Task: estimate the PET-OMAD-S (machine-learned potential) result for Sc5Sb3S [P63/mcm].
Answer: bulk modulus 80 GPa

Task: estimate the AM05 result for monoclinic S2 Sb1 Sn1 Y4 [P2/m, monoclinic] (-1.6% (010) biaxial strain).
Answer: density of electronic states g(E) within roughly 0.2 eV on either side of the Fermi level 0.326 states/eV per atom

Q: What does N12 give for hexagonal Co6 Mn1 Mo1 [P-6m2, hexagonal]?
A: The density of electronic states g(E) within roughly 0.2 eV on either side of the Fermi level is 1.423 states/eV per atom, the spin polarization near the Fermi level is 41.81 % and the largest single-site spin moment (m_max) is 1.899 μB.

Task: estimate the r²SCAN+D3(BJ) result for C5H10N10O2 [P-1] (remark: doubtful: the cell isn't fully relaxed).
Answer: m_e* 6.22 m_e

Q: What does r²SCAN+D3(BJ) give for orthorhombic Cl1 Ge1 H3 [Cmc21, orthorhombic] (under 2 GPa) (remark: doubtful)?
A: The hole effective mass m_h* harmonically averaged over directions is 1.081 m_e.

Q: What does PET-OMat-S (machine-learned potential) give for hexagonal S1 Zr1 [P63/mmc, hexagonal]?
A: The bulk modulus is 135 GPa.

Task: estimate the r2SCAN meta-GGA result for cubic Ag1 Cu1 Pb1 Y1 [F-43m, cubic].
Answer: frequency of the lowest Γ-point optical mode (negative values denote imaginary frequencies) 89.51 cm⁻¹

Q: What does optPBE-vdW give for monoclinic C4 Cl6 Ge2 O4 Ru1 [P21/c, monoclinic] (under 3 GPa)?
A: The computed energy band gap is 3.11 eV.